Computed values

Formula	Space group	Method	Remark	Highest phonon wavenumber at q = 0 (without LO–TO splitting) [cm⁻¹]
intermetallic Hf₂Nb₂Zn	No. 139	PBEsol	without LO-TO splitting	225
intermetallic Y₄RuPt₃	No. 123	PET-OMat-S (machine-learned potential)	without LO-TO splitting	202
intermetallic Zr₂ZnIn	No. 139	PET-OMat-S (machine-learned potential)	without LO-TO splitting	192
CrGaSe₃ (chromium gallium selenide)	No. 11	rVV10	without LO-TO splitting	270
intermetallic LiZrRhPb	No. 216	PBEsol	without LO-TO splitting	370
intermetallic WCu₄Al₃	No. 123	EAM (force field)	doubtful: it relaxed to a cell whose proportions differ from the given one's by over 8%; without LO-TO splitting	276
intermetallic Sc₄Ru₂PdGa	No. 166	PBEsol	without LO-TO splitting	261
Fe2Pd6Cu	Fmmm	PBEsol	without LO-TO splitting	246
intermetallic BaMg₂Au	No. 160	PBEsol	without LO-TO splitting	276
AgCuAl	P21/m	MACE-MPA-0 (machine-learned potential)	without LO-TO splitting	275
LiScI₄ (lithium scandium iodide)	No. 12	PET-MAD-S 1.6+D3(BJ) (machine-learned potential)	without LO-TO splitting	280
Zr3Se	I-4	PET-OMat-S (machine-learned potential)	without LO-TO splitting	222
intermetallic Rh₅Co	No. 164	PBEsol	without LO-TO splitting	274
Ti2NiAl	I4/mmm	PET-OMat-S (machine-learned potential)	without LO-TO splitting	302
Na₂TlNbO₄ (sodium thallium niobium oxide)	No. 121	MACE-MPA-0 (machine-learned potential)	doubtful: it relaxed to a cell whose proportions differ from the given one's by over 8%; without LO-TO splitting	748
intermetallic SrMg₂Rh	No. 160	PET-MAD-S 1.6 (machine-learned potential)	without LO-TO splitting	326
intermetallic IrPt₄Ni₅	No. 123	PBEsol	without LO-TO splitting	267
Ca4O3F2	C2/m	SevenNet-0+D3(BJ) (machine-learned potential)	without LO-TO splitting	460
CsAu₂P (cesium gold phosphide)	No. 63	PBEsol	without LO-TO splitting	400
Cd4HgTe5	Cm	PBEsol	without LO-TO splitting	152
TaRuRhGe (tantalum ruthenium rhodium germanide)	No. 119	PBEsol	without LO-TO splitting	224
intermetallic Mg₂Pd₃Sn₃	No. 193	SevenNet-0 (machine-learned potential)	without LO-TO splitting	329
Sc₆SbSe₅	No. 12	PBEsol	without LO-TO splitting	271
La8AgSn2	C2/m	PET-MAD-S 1.6 (machine-learned potential)	doubtful: it relaxed to a cell whose proportions differ from the given one's by over 8%; without LO-TO splitting	139